Simulation summary

Formula	Symmetry	System	Functional	Remark	Energy of formation [eV per atom]
I₂NbSSe	P1̄	sheet, number of layers: 1	r2SCAN+rVV10	doubtful: it includes the strain energy of another functional's geometry	-0.84
Ag₅Cu₃	R3̄m	-	DFT-r2SCAN	-	0.12
MgPdSi₂Sr	I4̄m2	-	DFT-r2SCAN	-	-0.58
Cu3Au-type Ir₃V	-	-	DFT-r2SCAN	-	-0.53
Pt2CoNi3Cu6	Cm	-	MACE-MPA-0 (machine-learned potential)	-	-0.01
HgSnTe₄Tl₂	I4̄2m	-	optB88-vdW	doubtful: it includes the strain energy of another functional's geometry	-0.21
V4Fe4Ir5	I4/m	-	SevenNet-l3i5 (machine-learned potential)	-	-0.33
NiPd₂Te₂	Ibam	-	DFT-HSE06	doubtful: it includes the strain energy of another functional's geometry	-0.43
ordered Hf₀.₅Ti₁.₅CrSi₂	Amm2	-	DFT-r2SCAN	-	-0.59
Au₂PdZn₂	R3̄m	-	MS0	doubtful: it includes the strain energy of another functional's geometry	-0.34
In5P4As	R-3m	-	DFT-r2SCAN	-	-0.12
Hf₃Zn₂	P4/mmm	-	PET-OMat-S (machine-learned potential)	-	-0.16
FeIr₂Mg	Fm3̄m	-	DFT-PBEsol	-	-0.10
CrRh₂	Cmcm	-	DFT-HSE06	doubtful: it includes the strain energy of another functional's geometry	0.30
La₂O₉SiTi₂	C2/m	-	DFT-PBEsol	-	-3.35
OS₂Se₃Sn₄Te₂	Pm	-	DFT-PBEsol	doubtful: it includes the strain energy of another functional's geometry	-0.30